Computed values

## KGaSe2 (space group C2/c), +2.4% biaxial strain in the (001) plane
HSE results
calculated Eg (direct): 3.442 eV

## TaZn2Sb (space group No. 119)
OFR2 results
N(E) within ~0.2 eV of EF: 0.171 states/eV per atom
⟨vF⟩: 3.677 10⁵ m/s

## Ta3Hg (space group Pm-3n)
SCAN results
N(E) within ~0.2 eV of EF: 1.494 states/eV per atom

## Ti2Ge5C7 (space group No. 160), -2.4% isotropic strain within the (0001) plane
GGA-PBEsol results
cell volume per atom: 11.8 Å³ per atom

## Sc2AlN3 (space group No. 71)
GGA-PBEsol results
bulk modulus: 222 GPa

## Cu3Au-type PtNi3
HSE results
calculated band gap: 0.00 eV

## Ba6BiSb2Br3 (space group No. 12)
LDA results
calculated band gap: 0.85 eV

## Rb2AuCuSe2 (space group No. 12), -1% axial strain in the [001] direction
GGA-PBEsol results
energy relative to the unstrained structure: 0.455 meV atom⁻¹
uniaxial stress σ (positive in tension): -0.443 GPa

## ReWCr10 (space group No. 12)
GGA-PBEsol results
remark: doubtful: it relaxed to a cell whose proportions differ from the given one's by over 8%
cell volume per atom: 11.9 Å³ per atom

## Al2SiTe (space group I-42d)
PBEsol+D3(BJ) results
remark: doubtful
electron effective mass m*: 0.33 m_0

## ilmenite-type MgSnO3 (space group R-3)
HSE results
calculated band gap: 4.52 eV
experimental value: MgSnO3 (phase not stated): optical gap = 3.38 eV (film, direct allowed, spray-deposited from 1:1 Mg:Sn solution, annealed at 500 C, Tauc plot)

## AlGa3Te6 (space group No. 1)
GGA-PBEsol results
remark: doubtful
static relative permittivity: 14.4

## BaZnF5 (space group No. 15)
GGA-PBEsol results
ρ: 4.043 g/cm³
nearest-neighbor distance averaged over all atoms: 2.003 Å
lattice parameter a: 9.588 Å
lattice parameter b: 6.840 Å
cell parameter along the c axis: 8.254 Å
interaxial angle β in the conventional cell: 115.4 °

## Cu4SiP (space group R-3m)
PET-OMat-S (machine-learned potential) results
bulk modulus: 114 GPa

## ZnGa2GeN4 (space group No. 25)
optPBE-vdW results
formation energy from the elements: -0.35 eV atom⁻¹

## HfTeH2 (space group No. 166)
r²SCAN+D3(BJ) results
minimum optical phonon frequency ω_min at the Γ point (imaginary modes negative): 37.99 cm⁻¹